Computed values

Within DFT-PBEsol, the band of the rock of CH3 bonded to C (mixed with the C-C stretch of CH3 bonded to C; the 3rd highest in wavenumber of 3 such; 2 modes per cell) at the reacting site after the step O-SiMe3* + AlMe2(OiPr) → O-AlMe(OiPr)* + SiMe4 (earlier: SiMe3(NMe2) binds at O-H and loses NMe2 as HNMe2) on (101) surface of α-cristobalite SiO<sub>2</sub> with 4.9 Q³ silanols/nm² (simulation cell of 1.6 nm²) (remark: not checked against measurements; the product may have lower forms) is found to have an infrared intensity (per cell, field normal to the surface) of 0.4 km/mol.